Computed values

At the DD-RSH-CAM level, As on Al's site in InAlP2 in P-4m2 shows a distance between As and its nearest neighbor P in the +2 charge state of 2.35 angstrom, an As off-site displacement, q = +2 of 0.00 angstrom, a distance between As and its nearest neighbor P in the -1 charge state of 2.51 angstrom and an As off-site displacement, q = -1 of 0.01 angstrom.